Simulation summary

With DFT-PBE, we obtain for an ultrathin sheet of TaWS2Se2 (+0.5% in-plane biaxial strain) a density of states within about 0.2 eV of the Fermi level of 0.473 states/eV per atom. Calculations on Ta2PdS6 in C2/m, monoclinic with PBE+D3(BJ) yield a density of states within about 0.2 eV of the Fermi level of 0.137 states/eV per atom.